With PBEsol ΔSCF on r²SCAN+rVV10 geometries, we obtain for a surface Mo atom (bonded to 10 Mo, and to C, O and Co of the adsorbate; 0.1 Å above the adsorbate-free surface's top heavy atom) beside the adsorbed product of the step Co(C5H5)(CO)* → Co(C5H5)* + CO* (earlier: CoCp(CO)2 dissociates at its bond to CO) on pristine Mo(110) (at a coverage of 0.89/nm²) (remark: its lab check passed, but had no case like this; the product may have lower forms) a Mo 3d5/2 core-electron binding energy (CEBE) from E_F on a scale anchored to one measured line of 227.88 eV and a Mo 3d5/2 chemical shift referenced to the substrate's own Mo 3d5/2 line of -0.02 eV.